Calculated properties

## RhCl(CO)<sub>2</sub> on Si/Rh(211) at an Si precoverage of 3.7 atoms/nm², slab cell with a surface area of 1.07 nm²
rev-vdW-DF2 results
remark: a bond is so stretched that an adsorbate may be little more than its pieces; a ligand is bound by another atom than usual; an adsorbed state may be short-lived; it may split as it lands
net adsorbate charge (Bader partitioning of the electron density): -1.16 e
work function change upon adsorption, ΔΦ: 0.27 eV
largest harmonic frequency of the adsorbed species: 2018 1/cm

## bare Co(0001), surface Co atom (bonded to 9 Co, and to Cl of the adsorbate; 0.1 Å above the adsorbate-free surface's top heavy atom; one of 4 alike) beside intact adsorbed TaCl5, coverage 1.19 per nm²
r²SCAN ΔSCF on r²SCAN+rVV10 geometries results
remark: its lab check passed, but had no case like this; its calibration, in a metal, may not carry over; about the mean of a spin-split line
Co 2p3/2 BE (vs. E<sub>F</sub>, one-point calibration to experiment): 778.23 eV

## amorphous In-Ga oxide (In:Ga = 1:1), O atom (neighbours Ga at 1.84 Å (which has 4 O), Ga at 1.88 Å (3 O), In at 2.17 Å (6 O); 2.49 Å from the defect) at an O vacancy (charge 0; the missing O was bonded to 1 In and 2 Ga; nearest metals Ga at 1.5 Å, In at 1.6 Å, Ga at 2.6 Å, Ga at 3.3 Å and In at 3.4 Å)
LAK ΔSCF on r²SCAN geometries results
remark: not checked against measurements; a learned potential made the glass
E<sub>B</sub>(O 1s) − ⟨E<sub>B</sub>(O 1s, defect-free film)⟩: 0.02 eV

## an O vacancy in amorphous In-Ga-Zn oxide (In:Ga:Zn = 10:1:1), 177-atom sample no. 1
r²SCAN + transition-state theory results
remark: a learned potential made the glass; not checked against measurements; a lower path may be missing
common logarithm of the defect's diffusion coefficient in cm² s⁻¹, charge state +2, 100 °C: -21.8
common logarithm of the defect's diffusion coefficient in cm² s⁻¹, charge state +2, 200 °C: -17.4
common logarithm of the defect's diffusion coefficient in cm² s⁻¹, charge state +2, 300 °C: -14.5
common logarithm of the defect's diffusion coefficient in cm² s⁻¹, charge state +2, 400 °C: -12.4

## α-quartz SiO<sub>2</sub> (P3<sub>2</sub>21, no. 154), interstitial boron (B<sub>i</sub>), M<sub>tot</sub> = 1 μ_B at q = +2, M<sub>tot</sub> = 0 μ_B at q = +1, metastable state at q = +1
HISS results
remark: one charge is never the lowest (negative U); such values missed their lab check
vertical emission energy for radiative electron capture at charge state +2: 1.92 eV
vertical absorption energy for exciting an electron from the defect at charge +1 to the conduction band: 7.95 eV
vertical photoluminescence energy for hole capture at charge +1: 1.02 eV
optical ionization energy (vertical) for hole detrapping from charge +2: 7.06 eV

## Si–O bond scission in aqueous Si(OH)<sub>3</sub>-OSi(OH)<sub>2</sub>F, a molecular model of SiO<sub>2</sub>, by H2O with the aid of H<sub>3</sub>PO<sub>4</sub>, plus 3 explicit H2O, etchant conc. 1 M, proceeding associatively
LC-ωPBE-D3(BJ)/SMD//B3LYP-D4 results
remark: this method missed its lab check; the change with temperature is unreliable
log₁₀(k<sub>TST</sub>/s⁻¹) per bond (80 °C, [etchant] = 1 M): 1.4
log₁₀(k<sub>TST</sub>/s⁻¹) per bond (160 °C, [etchant] = 1 M): 1.3

## amorphous In-Ga-Zn-O (In:Ga:Zn = 1:2:1), Zn atom (bonded to 4 O; 3.84 Å from the defect) at an O vacancy holding one H (charge +1; as H on metal; the missing O was bonded to 1 In and 2 Ga; nearest metals Ga at 1.6 Å, Ga at 2.8 Å, In at 2.8 Å, In at 2.9 Å and Zn at 3.2 Å)
HSE06 on r²SCAN geometries results
remark: such values missed their lab check; a learned potential made the glass; the sign means little, as η is near 1
⁶⁷Zn quadrupole coupling constant (C_Q): -15.1 MHz

## oxygen vacancy with incorporated nitrogen near the interface of amorphous HfO<sub>2</sub> on amorphous SiO<sub>2</sub>, model 2, 0.3 Å deep in a-HfO<sub>2</sub>, measured from interface 1
HSE results
remark: one site in one model
total spin magnetization in charge state -1: 0.00 μ_B
length of the shortest bond formed by the N atom, with Si, charge state -1: 1.657 Å
IAO charge on the nitrogen atom (q = -1): -1.08 e